Calculated properties

Cu4HfSc (space group P4/mmm) by r²SCAN → spontaneous magnetization 0.034 T, spin polarization ratio at the Fermi level 13 %
La2SnZn2 (space group Cmmm) by r²SCAN → lightness in the CIE L*a*b* color space 76, redness (a*) 1, CIELAB yellow-blue coordinate b* -2, CIE 1976 a,b chroma 2
CuHgSCl (space group Pbam) by r2SCAN+rVV10 → avg. Bader charge (Cu) 0.58 e, avg. Bader charge (Hg) 0.62 e, avg. Bader charge (S) -0.55 e, avg. Bader charge (Cl) -0.65 e
Br2I2K2Mg (space group C2/m) by r2SCAN+rVV10 → avg. Bader charge (K) 0.84 e, avg. Bader charge (Mg) 1.70 e, avg. Bader charge (I) -0.84 e, avg. Bader charge (Br) -0.85 e